Simulation summary

Nb<sub>3</sub>VO<sub>8</sub> in Cm
functional: HSE06
maximum local magnetic moment: 2.03 μ_B
magnetization: 0.00 T

Mg<sub>2</sub>MnF<sub>6</sub> in P4<sub>2</sub>/mnm
functional: r²SCAN+U
remark: the magnetic order is undecided
maximum local magnetic moment: 4.25 μ_B
magnetization: 0.56 T
energy gain of the FM state over the most stable alternative spin configuration: 0.0 meV per magnetic atom

Li<sub>5</sub>Mn<sub>3</sub>Ti<sub>2</sub>O<sub>10</sub> in P-1
functional: r²SCAN+U
maximum local magnetic moment: 4.11 μ_B
magnetization: 0.00 T
energy gain of the FM state over the most stable alternative spin configuration: -33 meV per magnetic atom

FeNiSi in Pnma
functional: r²SCAN
maximum local magnetic moment: 2.33 μ_B
magnetization: 0.00 T
unsigned degree of spin polarisation at E<sub>F</sub>: 0.00 %
energy gain of the FM state over the most stable alternative spin configuration: -48 meV per magnetic atom

Sr<sub>4</sub>V<sub>4</sub>O<sub>11</sub> in Pm
functional: r²SCAN+U+rVV10
maximum local magnetic moment: 1.33 μ_B
magnetization: 0.00 T
energy gain of the FM state over the most stable alternative spin configuration: -5 meV per magnetic atom

orthoferrite SmFeO<sub>3</sub>
functional: r²SCAN+rVV10
remark: 4f moments left out
maximum local magnetic moment: 3.79 μ_B
magnetization: 0.00 T
energy gain of the FM state over the most stable alternative spin configuration: -299 meV per magnetic atom
experimental value: saturation magnetisation = 0.00842 T (orthoferrite (perovskite), 298 K, weak net moment of canted antiferromagnet)

BiCu3Ni4O12 in Im-3
functional: r²SCAN
maximum local magnetic moment: 0.92 μ_B
magnetization: 0.25 T
unsigned degree of spin polarisation at E<sub>F</sub>: 100 %
energy gain of the FM state over the most stable alternative spin configuration: 19 meV per magnetic atom

Gd3Te4 in I4/mmm
functional: r²SCAN+rVV10
maximum local magnetic moment: 7.06 μ_B
magnetization: 0.00 T
unsigned degree of spin polarisation at E<sub>F</sub>: 0.00 %
energy gain of the FM state over the most stable alternative spin configuration: -13 meV per magnetic atom

cubic Laves phase GdFe<sub>2</sub>
functional: r²SCAN
maximum local magnetic moment: 7.62 μ_B
magnetization: 0.78 T
unsigned degree of spin polarisation at E<sub>F</sub>: 60 %
energy gain of the FM state over the most stable alternative spin configuration: -206 meV per magnetic atom
experimental value: saturation magnetisation = 0.51 T (MgCu2 type, 298 K)

Y<sub>2</sub>MnFeO<sub>6</sub> in P2<sub>1</sub>/c
functional: r²SCAN
remark: the magnetic order is undecided
maximum local magnetic moment: 3.76 μ_B
magnetization: 0.10 T
energy gain of the FM state over the most stable alternative spin configuration: -134 meV per magnetic atom

ZrV<sub>3</sub>O<sub>9</sub> in Cc
functional: r²SCAN+U
remark: the magnetic order is undecided
maximum local magnetic moment: 0.58 μ_B
magnetization: 0.053 T
energy gain of the FM state over the most stable alternative spin configuration: 0.0 meV per magnetic atom

Ba<sub>2</sub>NiUO<sub>6</sub> in Fm-3m
functional: r²SCAN
remark: the magnetic order is undecided
maximum local magnetic moment: 1.62 μ_B
magnetization: 0.00 T
energy gain of the FM state over the most stable alternative spin configuration: 0.0 meV per magnetic atom

CrNbO<sub>4</sub> in I4<sub>1</sub>md
functional: r²SCAN
maximum local magnetic moment: 2.37 μ_B
magnetization: 0.00 T
energy gain of the FM state over the most stable alternative spin configuration: -3 meV per magnetic atom

Er<sub>3</sub>Fe<sub>2</sub>Si<sub>3</sub> in Cmcm
functional: r²SCAN
remark: 4f moments left out
maximum local magnetic moment: 2.23 μ_B
magnetization: 0.00 T
unsigned degree of spin polarisation at E<sub>F</sub>: 0.00 %
energy gain of the FM state over the most stable alternative spin configuration: -62 meV per magnetic atom

D03 Fe<sub>3</sub>Ga in Fm-3m
functional: r²SCAN
maximum local magnetic moment: 2.71 μ_B
magnetization: 1.84 T
unsigned degree of spin polarisation at E<sub>F</sub>: 72 %
energy gain of the FM state over the most stable alternative spin configuration: 113 meV per magnetic atom
experimental value: ordered moment = 2.18 μB (for Fe, 298 K, site D)

CeThN<sub>2</sub> in R-3m
functional: r²SCAN
remark: the magnetic order is undecided
maximum local magnetic moment: 0.71 μ_B
magnetization: 0.00 T
unsigned degree of spin polarisation at E<sub>F</sub>: 0.00 %
energy gain of the FM state over the most stable alternative spin configuration: -4 meV per magnetic atom

BaMgFe4O7 in Cc
functional: r²SCAN+U
maximum local magnetic moment: 3.68 μ_B
magnetization: 0.00 T
energy gain of the FM state over the most stable alternative spin configuration: -114 meV per magnetic atom

CrOs<sub>3</sub> in Pm-3m
functional: r²SCAN
maximum local magnetic moment: 1.95 μ_B
magnetization: 0.00 T
unsigned degree of spin polarisation at E<sub>F</sub>: 0.00 %
energy gain of the FM state over the most stable alternative spin configuration: -34.9 meV per magnetic atom

MnSnO3 in R3c
functional: r²SCAN+U
maximum local magnetic moment: 4.18 μ_B
magnetization: 0.00 T
energy gain of the FM state over the most stable alternative spin configuration: -17 meV per magnetic atom

V<sub>5</sub>Se<sub>8</sub> in C2/m
functional: r²SCAN
maximum local magnetic moment: 1.89 μ_B
magnetization: 0.40 T
unsigned degree of spin polarisation at E<sub>F</sub>: 100 %
energy gain of the FM state over the most stable alternative spin configuration: 14 meV per magnetic atom

hübnerite (manganese(II) tungstate)
functional: r²SCAN+U+rVV10
maximum local magnetic moment: 4.16 μ_B
magnetization: 0.00 T
energy gain of the FM state over the most stable alternative spin configuration: -6 meV per magnetic atom
experimental value: ordered moment = 4.42 μB (for Mn)

Fe<sub>3</sub>H<sub>9</sub>S<sub>2</sub>O<sub>15</sub> in P1
functional: r²SCAN+U+rVV10
maximum local magnetic moment: 4.01 μ_B
magnetization: 0.00 T
energy gain of the FM state over the most stable alternative spin configuration: -86.4 meV per magnetic atom

Th<sub>2</sub>S<sub>3</sub> in Pnma
functional: r²SCAN
remark: the magnetic order is undecided
maximum local magnetic moment: 0.06 μ_B
magnetization: 0.03 T
unsigned degree of spin polarisation at E<sub>F</sub>: 22 %
energy gain of the FM state over the most stable alternative spin configuration: 2 meV per magnetic atom

Ni<sub>5</sub>Zn<sub>3</sub> in Cmmm
functional: r²SCAN
maximum local magnetic moment: 0.45 μ_B
magnetization: 0.15 T
unsigned degree of spin polarisation at E<sub>F</sub>: 52 %
energy gain of the FM state over the most stable alternative spin configuration: 41 meV per magnetic atom